[r²SCAN+rVV10] monoclinic Zr2Te3 [C2/m]: number of 4d electrons per zirconium atom in filled states = 3.1, band center ε_4d − E_F of occupied Zr states = -2.73 eV, number of 5s electrons per tellurium atom in filled states = 1.7, band center ε_5s − E_F of occupied Te states = -11.86 eV, number of 5p electrons per tellurium atom in filled states = 4.4, band center ε_5p − E_F of occupied Te states = -3.55 eV
[r²SCAN] triclinic NiSi3P2 [P1]: number of 3d electrons per nickel atom in filled states = 8.8, band center ε_3d − E_F of occupied Ni states = -3.11 eV, number of 3p electrons per silicon atom in filled states = 2.6, band center ε_3p − E_F of occupied Si states = -4.44 eV, number of 3p electrons per phosphorus atom in filled states = 3.6, band center ε_3p − E_F of occupied P states = -4.41 eV
[r²SCAN+rVV10] Pu4C2Br5 [C2/m]: number of 6d electrons per plutonium atom in filled states = 2.0, number of 5f electrons per plutonium atom in filled states = 5.4, band center ε_5f − E_F of occupied Pu states = -1.28 eV, number of 2p electrons per carbon atom in filled states = 3.0, band center ε_2p − E_F of occupied C states = -3.98 eV, number of 4p electrons per bromine atom in filled states = 5.1
[r²SCAN] tetragonal BiTlRb2O4 [I-4]: number of 4p electrons per rubidium atom in filled states = 5.9, mean energy of the filled rubidium 4p states measured from the valence band edge = -11.02 eV, number of 6s electrons per thallium atom in filled states = 0.9, mean energy of the filled thallium 6s states measured from the valence band edge = -6.21 eV, number of 6p electrons per thallium atom in filled states = 0.9, mean energy of the filled thallium 6p states measured from the valence band edge = -3.49 eV